Simulation summary

r2SCAN shifted to the HSE06 gap gives K3PdH3 (P42/mnm) a calculated absorption onset relative to the band gap of 0.09 eV, an energy at which direct absorption first reaches 10 per micrometre of 2.74 eV, a direct absorption coefficient at 589 nm of 0.00 per μm and an ideal solar conversion efficiency of a 0.5 micron thick PV cell without phonon-assisted absorption of 10.7 %.
r2SCAN+rVV10 shifted to the HSE06 gap predicts that C16H14N2O (No. 11) has a calculated absorption onset relative to the band gap of 0.01 eV, an energy at which direct absorption first reaches 10 per micrometre of 4.19 eV, a direct absorption coefficient at 589 nm of 0.00 per μm and an ideal solar conversion efficiency of a 0.5 micron thick PV cell without phonon-assisted absorption of 11.2 %.
r2SCAN+rVV10 shifted to the HSE06 gap predicts that RbKCu4P2 (I-4m2) has a calculated absorption onset relative to the band gap of 0.00 eV, an energy at which direct absorption first reaches 10 per micrometre of 1.87 eV, a direct absorption coefficient at 589 nm of 18 per μm and an ideal solar conversion efficiency of a 0.5 micron thick PV cell without phonon-assisted absorption of 32.4 %.
r2SCAN shifted to the HSE06 gap gives Tl2BaCeF8 (Pmmm) a calculated absorption onset relative to the band gap of 0.18 eV, an energy at which direct absorption first reaches 10 per micrometre of 2.44 eV, a direct absorption coefficient at 589 nm of 0.00 per μm and an ideal solar conversion efficiency of a 0.5 micron thick PV cell without phonon-assisted absorption of 14.4 %.
r2SCAN+rVV10 shifted to the HSE06 gap predicts that Cs2PuI2Cl4 (No. 12) has a calculated absorption onset relative to the band gap of 0.13 eV, an energy at which direct absorption first reaches 10 per micrometre of 2.99 eV, a direct absorption coefficient at 589 nm of 3.8 per μm and an ideal solar conversion efficiency of a 0.5 micron thick PV cell without phonon-assisted absorption of 19.0 %.
r2SCAN+U shifted to the HSE06 gap predicts that Bi2NiRuO8 (No. 65) has a calculated absorption onset relative to the band gap of 0.30 eV, an energy at which direct absorption first reaches 10 per micrometre of 1.43 eV, a direct absorption coefficient at 589 nm of 40 per μm and an ideal solar conversion efficiency of a 0.5 micron thick PV cell without phonon-assisted absorption of 22.5 %.
r2SCAN+rVV10 shifted to the HSE06 gap predicts that LiNbBr6 (No. 148) has a calculated absorption onset relative to the band gap of 0.12 eV, an energy at which direct absorption first reaches 10 per micrometre of 2.38 eV, a direct absorption coefficient at 589 nm of 0.00 per μm and an ideal solar conversion efficiency of a 0.5 micron thick PV cell without phonon-assisted absorption of 17.4 %.
r2SCAN+U shifted to the HSE06 gap predicts that Li4FeGeO6 (C2) has a calculated absorption onset relative to the band gap of 0.20 eV, an energy at which direct absorption first reaches 10 per micrometre of 1.92 eV, a direct absorption coefficient at 589 nm of 2.6 per μm and an ideal solar conversion efficiency of a 0.5 micron thick PV cell without phonon-assisted absorption of 13.4 %.
r2SCAN shifted to the HSE06 gap predicts that Na2LiCuTe2 (No. 72) has a calculated absorption onset relative to the band gap of 0.13 eV, an energy at which direct absorption first reaches 10 per micrometre of 3.14 eV, a direct absorption coefficient at 589 nm of 0.00 per μm and an ideal solar conversion efficiency of a 0.5 micron thick PV cell without phonon-assisted absorption of 13.1 %.
r2SCAN+rVV10 shifted to the HSE06 gap gives SrZnSbI (R-3m) a calculated absorption onset relative to the band gap of 0.79 eV, an energy at which direct absorption first reaches 10 per micrometre of 2.49 eV, a direct absorption coefficient at 589 nm of 4.5 per μm and an ideal solar conversion efficiency of a 0.5 micron thick PV cell without phonon-assisted absorption of 10.7 %.
r2SCAN shifted to the HSE06 gap gives LiAc4AgO8 (No. 65) a calculated absorption onset relative to the band gap of 0.41 eV, an energy at which direct absorption first reaches 10 per micrometre of 3.42 eV, a direct absorption coefficient at 589 nm of 0.22 per μm and an ideal solar conversion efficiency of a 0.5 micron thick PV cell without phonon-assisted absorption of 14.2 %.
r2SCAN+rVV10 shifted to the HSE06 gap predicts that CuZn2GaTe4 (No. 121) has a calculated absorption onset relative to the band gap of 0.06 eV, an energy at which direct absorption first reaches 10 per micrometre of 2.52 eV, a direct absorption coefficient at 589 nm of 3.6 per μm and an ideal solar conversion efficiency of a 0.5 micron thick PV cell without phonon-assisted absorption of 25.4 %.
r2SCAN+U shifted to the HSE06 gap gives YVW2O8 (No. 13) a calculated absorption onset relative to the band gap of 0.10 eV, an energy at which direct absorption first reaches 10 per micrometre of 2.32 eV, a direct absorption coefficient at 589 nm of 6.3 per μm and an ideal solar conversion efficiency of a 0.5 micron thick PV cell without phonon-assisted absorption of 27.6 %.
r2SCAN+rVV10 shifted to the HSE06 gap gives CsK2PtO2 (Pnnm) a calculated absorption onset relative to the band gap of 0.05 eV, an energy at which direct absorption first reaches 10 per micrometre of 1.85 eV, a direct absorption coefficient at 589 nm of 0.00 per μm and an ideal solar conversion efficiency of a 0.5 micron thick PV cell without phonon-assisted absorption of 9.6 %.
r2SCAN+rVV10 shifted to the HSE06 gap gives Mg2HgCdSe4 (No. 121) a calculated absorption onset relative to the band gap of 0.03 eV, an energy at which direct absorption first reaches 10 per micrometre of 3.16 eV, a direct absorption coefficient at 589 nm of 1.9 per μm and an ideal solar conversion efficiency of a 0.5 micron thick PV cell without phonon-assisted absorption of 21.6 %.
r2SCAN+rVV10 shifted to the HSE06 gap gives C17H14O (P-1) a calculated absorption onset relative to the band gap of 0.02 eV, an energy at which direct absorption first reaches 10 per micrometre of 3.79 eV, a direct absorption coefficient at 589 nm of 0.00 per μm and an ideal solar conversion efficiency of a 0.5 micron thick PV cell without phonon-assisted absorption of 6.4 %.